Formula	Space group	Functional	Result
trigonal francium plutonium chloride (Fr₂PuCl₆)	P3̄m1	r²SCAN+rVV10	magnetization 0.16 T
MnTi4S8	C2/m	r2SCAN	magnetization 0.16 T; spin polarization at the Fermi level -54 %
orthorhombic lanthanum cerium titanium oxide (LaCeTi₂O₆)	Pmn2₁	r²SCAN+U	magnetization 0.28 T
trigonal BaAl(PO₄)₂	P3̄m1	r2SCAN	magnetization 0.072 T; spin polarization at the Fermi level -92 %
rhombohedral intermetallic Ba₆Sr₈Ir	R3̄	r2SCAN	magnetization 0.008 T; spin polarization at the Fermi level 6 %
tetragonal intermetallic CoRh₃Ga₂	P4/mmm	r2SCAN	magnetization 0.44 T; spin polarization at the Fermi level -69 %
tetragonal uranium cobalt phosphide (UCoP₂)	P4/nmm	r2SCAN	magnetization 0.47 T; spin polarization at the Fermi level 70 %
cubic iron rhodium oxide (Fe₃RhO)	Pm3̄m	r2SCAN	magnetization 1.92 T; spin polarization at the Fermi level -75 %
monoclinic C₁₂H₁₀CoN₆O₆	P2₁/c	r²SCAN+rVV10	magnetization 0.10 T
hexagonal nickel gallium americium sulfide (NiGaAm₃S₇)	P6₃	r2SCAN	magnetization 0.82 T
apatite-type Ba₅Mn₃O₁₂F	-	r²SCAN+U	magnetization 0.066 T
cubic intermetallic NaEuPd₄	F4̄3m	r2SCAN	magnetization 0.70 T; spin polarization at the Fermi level 66 %
rhombohedral sodium lithium molybdenum chloride (Na₂LiMoCl₆)	R3	r²SCAN+U	magnetization 0.15 T
rhombohedral silver manganese bromide (Ag₆MnBr₁₂)	R3̄	r²SCAN+U+rVV10	magnetization 0.087 T; spin polarization at the Fermi level 17 %
triclinic K(O₂)₄	P1	r²SCAN+rVV10	magnetization 0.25 T
tetragonal intermetallic Mn₃Ir	P4/mmm	r2SCAN	magnetization 0.91 T; spin polarization at the Fermi level 4 %
monoclinic intermetallic FeNi₃Rh₂	C2/m	r2SCAN	magnetization 1.12 T; spin polarization at the Fermi level -53 %
monoclinic rubidium plutonium niobium oxide (RbPuNbO₆)	C2	r2SCAN	magnetization 0.14 T
Ti4CrTc5	P4/mmm	r2SCAN	magnetization 0.001 T; spin polarization at the Fermi level 1 %
rhombohedral MnCr₂GeS₆	R3	r2SCAN	magnetization 0.066 T
monoclinic cobalt ruthenium tantalum selenide (Co₂RuTa₄Se₁₂)	C2/m	r²SCAN+rVV10	magnetization 0.039 T; spin polarization at the Fermi level -40 %
orthorhombic Sc₅Sb₂As₂	Cmce	r2SCAN	magnetization 0.15 T; spin polarization at the Fermi level 11 %
tetragonal intermetallic Nb₅CrMn₄	P4/mmm	r2SCAN	magnetization 0.062 T; spin polarization at the Fermi level -27 %
tetragonal LiCe₂AgO₂Te₂	P4̄m2	r2SCAN	magnetization 0.14 T